Simulation summary

- hydroxylated α-Al2O3(0001), with 15.3 bridging OH per nm², band of the bend of OH bonded to two Al (the highest in wavenumber of 3 such; one mode per cell) at the reacting site after the step O-H* + SiMe3(NMe2) → O-SiMe3* + HNMe2, 1.4 nm² cell: rev-vdW-DF2 (remark: such values missed their lab check in r2SCAN+rVV10; the product may have lower forms) harmonic wavenumber 1073 cm-1